Al4PtGe in No. 123, (101) surface plane, 13.8 Å film; r2SCAN; density of states within about 0.2 eV of the Fermi level: 0.170 states/eV per atom
Co2Fe3 in No. 139, (001) surface plane, 21.1 Å film; r2SCAN; work function: 3.85 eV
BaRu2O6 in P-31m, Cl substituting for O, 16.7% Cl; TPSS (remark: doubtful: the average over energy may be far from the value at the Fermi level itself, and can even change the other way); density of states within about 0.4 eV of the Fermi level: 0.558 states/eV per atom
VMgSiO5 in No. 9; SCAN; largest spin moment on one atom: 1.003 μB
U2SbAsSe2 in P21/m; MS-B86bl; net magnetic moment: 0.84 μB per atom
IrVNbTi in No. 216, (110) surface plane, 8.7 Å film; LDA (remark: doubtful: it includes the strain energy of another functional's geometry); surface energy: 3.04 J/m²
Bi3Sn3Cu5Au in No. 156, Ag atom occupying a Cu lattice site (site 1 of 5), 1 in 15; PBEsol; density of states within about 0.4 eV of the Fermi level: 0.391 states/eV per atom
Sn6As2Se3S in P-1, neutral Se vacancy (site 2 of 2), 36-atom cell, from the pure elements; GAM (remark: doubtful: it includes the strain energy of another functional's geometry); formation energy: 0.23 eV